DFT results

Compound  Symmetry  Case  Functional  Result
Ba$_3$RuFe$_2$O$_9$  No. 164  -  DFT-HSE06  average DOS within approximately ±0.4 eV of the Fermi level 0.088 states/eV per atom; spin polarisation of the electronic states near the Fermi level 99.22 %; max. atomic spin moment m$_s$ 3.955 μ_B
Ru$_4$O$_5$  No. 63  -  DFT-r2SCAN  average DOS within approximately ±0.4 eV of the Fermi level 0.727 states/eV per atom
Sn$_5$SiGe$_6$  No. 156  -2% biaxial strain in the (0001) plane  DFT-HSE06  average DOS within approximately ±0.4 eV of the Fermi level 0.031 states/eV per atom
Mn$_2$PdFe$_9$  No. 123  -  DFT-r2SCAN  average DOS within approximately ±0.4 eV of the Fermi level 0.886 states/eV per atom; spin polarisation of the electronic states near the Fermi level 1.56 %; max. atomic spin moment m$_s$ 2.746 μ_B
Pt5Se6Te4  P-3m1  +1.5% uniaxial strain along [1-100], other dimensions held  HSE06+D3(BJ)  average DOS within approximately ±0.4 eV of the Fermi level 0.277 states/eV per atom
MnFeCo$_{16}$  No. 12  -  DFT-r2SCAN  average DOS within approximately ±0.4 eV of the Fermi level 0.697 states/eV per atom; spin polarisation of the electronic states near the Fermi level -62.97 %; max. atomic spin moment m$_s$ 3.516 μ_B
Hf4GaSe8  F-43m  on the lattice of Hf4GaS8  DFT-r2SCAN  average DOS within approximately ±0.4 eV of the Fermi level 0.342 states/eV per atom
ordered In$_{1.25}$Ga$_{0.25}$Al$_{0.5}$NAs  No. 6  -  DFT-PBEsol  average DOS within approximately ±0.4 eV of the Fermi level 0.109 states/eV per atom